## Sr2AgAu3Al6 (space group P-6m2)
r2SCAN+SOC results
remark: doubtful: it includes the strain energy of another functional's geometry
ΔH_mix relative to SrAg2Al3 (P6/mmm) and SrAu2Al3 (P6/mmm): -1.942 meV per atom